Simulation summary

Pt₃SnSb₂ (space group Cmcm); hybrid DFT (HSE06); calculated band gap: 0.00 eV
Pb₂SnZnTe₄ (space group Pm); hybrid DFT (HSE06); calculated band gap: 1.31 eV
V6NiBi2 (space group P-62m); hybrid DFT (HSE06); calculated band gap: 0.00 eV
Sc₂CoAl (space group P4/mmm), on the lattice of Sc2CoIn; hybrid DFT (HSE06); calculated band gap: 0.00 eV
C₂ZnN₂ (space group I4̄2d); RS-DDH; calculated band gap: 9.91 eV
pyrite-type GeN₂ (space group Pa3̄), -3% uniaxial strain along [111], other dimensions held; DFT (r2SCAN); calculated band gap: 3.20 eV
CH₅NO₂ (space group Pc); HSE06+D3; calculated band gap: 6.67 eV
BaCu₂Al (space group R3̄m); HSE12s; calculated band gap: 0.00 eV
SrCaS₂O₈ (space group R3̄), +1.6% uniaxial strain along [0001]; HSE12; calculated band gap: 8.55 eV
La₂Ni₄Al₃Si (space group P4̄m2), on the lattice of La2Pd4Al3Si; OFR2; calculated band gap: 0.00 eV
MnFe (space group P6̄m2), P-6m2 order with 64% unlike pairs; HISS; calculated band gap: 0.00 eV
C₂₀H₂₈I₂O₄ (space group P2₁/c); HSE06+D3(BJ); calculated band gap: 4.72 eV